Simulation summary

* rhombohedral NiGeF₆ [R3̄, No. 148]: PBEsol+DMFT highest long-lived on-site d-electron moment in the paramagnetic (PM) phase 1.928 Bohr magnetons, largest instantaneous d-electron local moment 1.947 Bohr magnetons